Calculated properties

Task: estimate the r²SCAN result for TlSe-type In0.5Ga0.5Se.
Answer: volume per atom 26.1 Å³ per atom

Task: estimate the PET-OMat-S (machine-learned potential) result for Rh3Al5 (space group P-6m2).
Answer: volume per atom 14.9 Å³ per atom

Q: What does GGA-PBEsol give for LaYSbC2 (space group I4mm) (remark: doubtful)?
A: The DOS within ~0.2 eV of E_F is 0.372 states/eV per atom.

Q: What does SOGGA give for Ba2Cu2HfSe5 (space group C2/m)?
A: The formation enthalpy is -1.28 eV atom⁻¹.

Task: estimate the GGA-PBEsol result for Sc2Co3PtAg2 (space group Fmmm).
Answer: volume per atom 14.4 Å³ per atom

Q: What does AM05 give for Ca2Pd2Ru2SiGe3 (space group C2)?
A: The theoretical electronic band gap is 0.00 eV.

Q: What does HSE give for MgTiZn (space group P4/nmm) (lattice parameters set to MgHfZn values)?
A: The DOS within ~0.2 eV of E_F is 0.504 states/eV per atom.

Experimentally, unstrained Al2O3 (α, R-3c) has a density of 3.97 g/cm³ (theoretical density).
Task: estimate the r²SCAN result for Al2O3 (space group Cmc21) (+1% biaxial strain in the (001) plane).
Answer: lattice constant a 9.773 Å, unit-cell parameter b 5.565 Å, unit cell dimension c 4.900 Å, density ρ 2.542 g/cm³, mean nearest-neighbour distance 1.728 Å and distance from oxygen to the closest atom in its first coordination shell 1.688 Å

Q: What does PET-OMAD-S (machine-learned potential) give for CuInSnTe3Se (space group P1)?
A: The min. optical phonon freq. at Γ (imag. as negative) is 49.53 1/cm.

Task: estimate the r²SCAN result for ZrTiV4Mo6 (space group C2/m).
Answer: density ρ 8.358 g/cm³, mean nearest-neighbour distance 2.608 Å, lattice constant a 9.022 Å, unit-cell parameter b 6.218 Å, unit cell dimension c 6.888 Å and conventional unit-cell parameter β 109.2 deg

Task: estimate the GGA-PBEsol result for Be3ZnTe4 (space group P-43m).
Answer: orientation-averaged phonon thermal conductivity at 300 K 27.41 W/mK and κ_l,avg (300 K, no isotope scattering) 31.74 W/mK

Task: estimate the r²SCAN result for HfMoSn2S8 (space group C2/m) (biaxially strained by +1.5% in the (010) plane).
Answer: DOS within ~0.4 eV of E_F 0.434 states/eV per atom, strain energy per atom 2.915 meV per atom and average of the two in-plane principal stresses (tension taken as positive) 1.367 GPa